Simulation summary

Mg5Si3 (space group P63/m) | PBEsol | bulk modulus: 62 GPa
HgZn3O4 (space group Pmn21) | HSE06 | energy of formation: -1.2 eV per atom
Ge₃I₄Br₂ (space group P3̄m1) | r2SCAN+rVV10 | bulk modulus: 19 GPa
MoSiO₂(PO₄) (space group C2/c) | r2SCAN+U+rVV10 | density: 3.72 g/cm³ | energy above competing phases: 71 meV/atom
CsSc₆Te₈ (space group Pmma) | r2SCAN | volume: 32 Å³ per atom
Sc7C5 (space group C2/m) | r2SCAN | volume: 14 Å³ per atom
TaZnAl₂ (space group P4/mmm) | r2SCAN | density: 7.97 g/cm³ | cohesive energy: 4.19 eV/atom | states at Fermi level: 0.493 per eV per atom
barium zincate (BaZnO₂) (space group P3₁21), (011̄2) facet | r2SCAN | semilocal ionisation energy: 5.07 eV | semilocal electron affinity: 2.22 eV
BaZnSi (space group P6̄m2) | r2SCAN, from the elastic constants | longitudinal sound speed of a polycrystal: 4.44 km/s | shear sound speed of a polycrystal: 2.69 km/s | Debye temperature from the elastic constants: 295 K
Hf₃Si₃As₂Te (space group C2/m) | r2SCAN | bulk modulus: 120 GPa
Ba₂PdSi₃ (space group Pmm2) | r2SCAN+rVV10 | shear modulus: 38 GPa | Young's modulus: 95 GPa
ThPaO₄ (space group Fd3̄m) | r2SCAN | density: 10.28 g/cm³ | energy above competing phases: 10 meV/atom | cohesive energy: 7.95 eV/atom